Task: estimate the PBE0-D3(BJ) on r2SCAN+rVV10 geometries result for the reaction Ge-Ge + H2S → Ge-SH + H-Ge of one molecule with one Ge-Ge bond in amorphous GeSe (at one 2.72 Å bond picked as typical, with the attacked Ge bonded to 2 Se and 1 Ge, and the leaving Ge to 2 Se and 2 Ge at angles of 114°, 115° and 127° to the bond) (remark: a learned potential made the glass).
Answer: calculated supercell bandgap at the Γ point prior to insertion of the molecule 1.99 eV, calculated supercell band gap at Γ with the unreacted molecule nearby 2.04 eV, calculated transition-state band gap at Γ 2.02 eV and calculated band gap E_g of the simulation cell (Γ point, product) 2.08 eV